Compound, Symmetry, Case, Functional, Remark, Result
AsHf, "R3m, no. 160", "neutral interstitial hafnium (Hf_i), 28-atom host supercell", v2-sregTM, -, mean density of states in a window of roughly ±0.4 eV centred on EF 0.438 states/eV per atom
La3Pd2Ag, R-3c, -, HSE06, -, computed energy band gap 0.00 eV
Re2S3Se3Ti, "Cm, no. 8", -, rVV10, -, average volume per atom 19.9 Å³/atom
AuCs2P, "Cmcm, no. 63", -, r²SCAN, -, conduction-band effective mass 0.41 m_0
Ni4InSn6, I-42m, "(100) surface, 10.1 Å film", PET-OMat-S (machine-learned potential), -, surface energy γ 0.73 J m⁻²
In2Pt, "Fm-3m, no. 225", -, N12, -, mean density of states in a window of roughly ±0.4 eV centred on EF 0.356 states/eV per atom
Sc2Co12P7, P-6, "neutral Co-on-Sc antisite (12-fold site), 42-atom cell", v2-sregTM, -, net spin magnetization integrated over the cell 11.9 μB; maximum site-projected spin moment 1.633 μB
RbSbTe2, "R3m, no. 160", "neutral fluorine interstitial (F_i), supercell size: 28 atoms, reference: pure elements", mBEEF, doubtful: it includes the strain energy of another functional's geometry, E_f -2.95 eV
CuI2O6, "P21, no. 4", "manganese replacing copper (Mn_Cu), 1 out of 4", HSE06, doubtful, computed widest DOS gap near the Fermi level EF 2.155 eV
In2Rb4S5, "P-1, no. 2", "zinc replacing indium (Zn_In) (site 2 of 2), 1 out of 8", r²SCAN, -, "lattice constant a 7.726 angstrom; lattice constant b 9.292 angstrom; length of lattice vector c 10.81 angstrom; ⟨dNN⟩ (dopant site, 4-fold coordination) 2.342 angstrom; atomic volume change ΔΩ/Ω0 -0.841 %"
Ge2Ni2Zr, "I4/mmm, no. 139", -, HSE12s, -, computed energy band gap 0.00 eV
AuIn2Pd8, "Immm, no. 71", -, PBEsol, -, average volume per atom 16.2 Å³/atom
Ta2CN, Cmc21, -, rev-vdW-DF2, -, mean density of states in a window of roughly ±0.2 eV centred on EF 0.518 states/eV per atom
MnNi5Pt6, "P2/m, no. 10", "(001) slab, t_film = 12.9 Å", MACE-MPA-0 (machine-learned potential), -, surface energy γ 1.67 J m⁻²
CdCs2F6Ni, "Fm-3m, no. 225", "zinc replacing cadmium (Zn_Cd), 1 out of 4", r²SCAN, not the ground state, net spin magnetization integrated over the cell 8 μB; maximum site-projected spin moment 1.776 μB
Nb4PdTa5, "P4/mmm, no. 123", -, HSE06, doubtful: it includes the strain energy of another functional's geometry, formation enthalpy -0.08 eV/atom
BiPtSe, "P213, no. 198", "(001) slab, t_film = 12.9 Å", PBEsol, -, vacuum work function 4.44 eV
Au3Ba2O6Sr, "C2/m, no. 12", -, PBEsol, -, mean density of states in a window of roughly ±0.4 eV centred on EF 1.075 states/eV per atom; ω_max(Γ) of the simulation cell 672.5 cm^-1; ΔH_mix relative to BaAuO2 (R-3m) and SrAuO2 (R-3m) 1.410 meV atom⁻¹
PtSiY2, "P21/m, no. 11", "(001) slab, t_film = 7.3 Å", PET-OMAD-S (machine-learned potential), -, surface energy γ 1.28 J m⁻²
CoO4V, "Cmcm, no. 63", -, HISS, -, computed smallest direct gap 4.204 eV
In2S2Te, "I41md, no. 109", "oxygen replacing sulfur (O_S), 1 out of 12", SevenNet-l3i5+D3(BJ) (machine-learned potential), -, substitution energy E_sub -1.24 eV
MgO6Si2Zn, "C2/c, no. 15", "(001) slab, t_film = 9.9 Å", HSE06, -, computed energy band gap 4.24 eV
HfNbRh6, "P4/mmm, no. 123", -, SOGGA, -, mean density of states in a window of roughly ±0.4 eV centred on EF 0.767 states/eV per atom
ordered W0.5Mo0.5Si, "P4mm, no. 99", -, HSEsol, -, mean density of states in a window of roughly ±0.2 eV centred on EF 0.255 states/eV per atom; mean Fermi velocity ⟨vF⟩ 4.665 10⁵ m/s
CuRh2Si, "P4/mmm, no. 123", "indium replacing silicon (In_Si), 1 out of 8", PBEsol, -, substitution energy E_sub 2.26 eV
ordered Ba0.25Ca0.75Se, "P4/mmm, no. 123", "(110) slab, t_film = 15.3 Å", r²SCAN, -, computed smallest direct gap 2.402 eV
CaBiS2Br, C2/m, "(010) surface, 8.0 Å film", PBEsol, -, surface energy γ 0.45 J m⁻²
Hg3La2Pd4Zn, "C222, no. 21", -, r2SCAN+SOC, -, computed energy band gap 0.00 eV
InRuZr, "Cmcm, no. 63", -, MS-PBEl, -, mean density of states in a window of roughly ±0.2 eV centred on EF 0.669 states/eV per atom
Co8Mo3Sc, "P-1, no. 2", intermediate defect pair, MACE-MPA-0 (machine-learned potential), -, E_int of the pair (< 0 for attraction) -0.508 eV
MoZn3, "P63/mmc, no. 194", -, r²SCAN, -, average volume per atom 14.0 Å³/atom
TiPt3S3Se5, Cm, "neutral Se vacancy (site 5 of 5), 24-atom cell", r2SCAN+D3(BJ), -, "avg. 1NN radial relaxation around the defect (+ outward, − inward) 0.015 angstrom; maximum change in position of a host atom 0.054 angstrom"